Q: What does optB88-vdW//rev-vdW-DF2 give for the reaction Pt(CH3)3(Cp)* + O* → Pt(cyclo[CCHCHCHCH])(CH3)3* + OH* on Pt(111) (remark: this method puts whole depositions too far uphill; an adsorbate's ring lies on the surface, and has nearly left its metal; a pose with a barely broken bond is lower)?
A: The reaction energy for separately adsorbed reactants and products is -1.50 eV.

Task: estimate the r²SCAN+rVV10 result for the etch step (*N)TiF3 + HCl(g) → *NH + TiClF3(g) (HCl breaking the last Ti-N back bond; once the site has reacted with 2 HF; Ti in place of the reacting Si atom; the site also has a dative bond to *NH; the site also has a dative bond to *NH2) on β-Si3N4(0001) with 6.0 NH2 and 6.0 NH per nm² (1.50 nm² cell) (remark: not checked against measurements; the reference surface relaxed to a lower form).
Answer: energy of reaction for infinitely separated reactants and products -0.23 eV, energy of the adsorbed products relative to the separated reactants -0.24 eV and energy required to desorb the volatile reaction product 0.01 eV

Task: estimate the PBE0-D3(BJ) on r²SCAN+rVV10 geometries result for the reaction In-O + HBr → In-Br + H-O of one molecule with one In-O bond in glassy InGaZnO4 (site: one bond selected for low TS energy, length: 2.09 Å, attacked In neighbours: 5 O, leaving O neighbours: 1 Zn + 2 In, angles to the bond at O: 93°, 132°) (remark: the same calculation in r2SCAN+rVV10 missed its lab check on reaction energies; a learned potential made the glass; other bonds change too; the search is unsure in glasses with a metal; the molecule falls apart with no barrier; includes a lasting rearrangement of the glass).
Answer: energy of reaction from the separated gas molecule and glass, negative when energetically favored -0.50 eV

Q: What does RPBE//rev-vdW-DF2 give for HCOOH* → CHOH* + O* on Rh(100) (remark: not checked against measurements)?
A: The reaction energy for separately adsorbed reactants and products is 0.35 eV.

Q: What does RPBE//r²SCAN+rVV10 give for the reaction C2H5* → H* + C2H4(g) (β-hydride elimination; the group's β H atom goes to the Ge atom that bore the alkyl) at the two atoms of one dimer (Ge-C2H5 and Ge-H) on otherwise H-covered Ge(001)-2×1 (2.56 nm² cell) (remark: not checked against measurements; other bonds change too)?
A: The reaction energy including product desorption is 1.94 eV, the reaction energy with products still adsorbed is 2.11 eV and the E_des (product) is -0.17 eV.

Task: estimate the optB88-vdW//rev-vdW-DF2 result for dissociation of adsorbed AlH2F into AlHF* and H* on Al-terminated ZrAl3(110) (D0₂₃ structure) (remark: this method puts whole depositions too far uphill).
Answer: reaction energy for separately adsorbed reactants and products 0.15 eV

Q: What does rev-vdW-DF2 give for CH3CH2CH2CH3* → CH3CH2CH2CH2* + H* on Al/Cu-terminated η2-CuAl(001) (axes b < c < a) (remark: not checked against measurements)?
A: The reaction energy for separately adsorbed reactants and products is -0.02 eV.

Q: What does rev-vdW-DF2 give for the reaction Si2H6* → 2 SiH3* on Si-terminated MnP-type RhSi(011) (axes b < a < c) precovered with 8.8 Cl per nm² (surface cell area 1.58 nm²) (remark: not checked against measurements; an adsorbed state may be short-lived)?
A: The reaction energy for separately adsorbed reactants and products is -1.59 eV.

Q: What does r²SCAN+rVV10//rev-vdW-DF2 give for AlH* → Al* + H* on Al-terminated NiAl(100) (remark: this method puts whole depositions too far uphill)?
A: The reaction energy for separately adsorbed reactants and products is -0.34 eV.

Task: estimate the rev-vdW-DF2 result for HCOOH* → HCOO* + H* on Ru(10-15) precovered with 8.9 CO/nm² (surface cell area 1.35 nm²) (remark: not checked against measurements; the layer rearranges into a higher form than its reference, and a lower one may exist; the search may have missed a lower arrangement of the layer).
Answer: reaction energy for separately adsorbed reactants and products -0.47 eV

Task: estimate the r²SCAN+rVV10//rev-vdW-DF2 result for the reaction CH3OH* → CH2OH* + H* on Ir(111) precovered with 7.8 CO per nm² (1.03 nm² cell) (remark: not checked against measurements; the layer rearranges into a higher form than its reference, and a lower one may exist).
Answer: reaction energy for separately adsorbed reactants and products -0.09 eV

Q: What does RPBE//rev-vdW-DF2 give for the dissociation of adsorbed SiH2Cl2 into adsorbed SiHCl2 and adsorbed H on the Si-terminated (011) surface of IrSi (b < a < c setting) precovered with 19.1 Ir per nm² (surface cell area 1.57 nm²) (remark: not checked against measurements; the surface itself rearranges; it may split as it lands; an adsorbed state may be short-lived)?
A: The reaction energy for separately adsorbed reactants and products is -1.83 eV.